First-principles data

| Crystal | Space group | Case | Theory | Heat of solution of Mn on Ni's site [eV] | Heat of solution of Mn on Ni's site at saturation [eV] | Change of volume by one atom of Mn on Ni's site [Å³] |
|---|---|---|---|---|---|---|
| tetragonal Ni3B2 | P4/mbm | isolated Mn impurity | DFT (r2SCAN) | -0.74 | -0.06 | 1.7 |